{"formula": "orthorhombic MgPt2Ge", "sg": "Pnma", "xc": "r2SCAN+rVV10", "density [g cm⁻³]": 12.37, "cohesive energy per atom [eV/atom]": 5.11, "density of states at the Fermi level [per eV per atom]": 0.323}
{"formula": "orthorhombic Li3RhH4", "sg": "Cmcm", "xc": "HSE06", "HSE06 maximum zone-center phonon frequency without the non-analytical term correction [cm^-1]": 1904, "IR intensity of the strongest mode (HSE06) [km/mol per formula unit]": 1909, "HSE06 total integrated infrared absorption intensity per unit volume [km/mol per Å³]": 79.73, "HSE06 intensity of the strongest IR band as a share of the total IR intensity [%]": 33, "wavenumber of the most intense infrared band calculated with HSE06 [cm^-1]": 1565}
{"formula": "orthorhombic lutetium(III) selenide (Lu2Se3)", "sg": "Fddd", "xc": "r²SCAN", "magnetic moment per atom [μB/atom]": 0.00}
{"formula": "rhombohedral TiNb2C2", "sg": "R-3m", "xc": "r²SCAN", "density [g cm⁻³]": 6.83, "energy relative to the most stable decomposition products [meV atom⁻¹]": -13, "cohesive energy per atom [eV/atom]": 7.31, "density of states at the Fermi level [per eV per atom]": 0.23}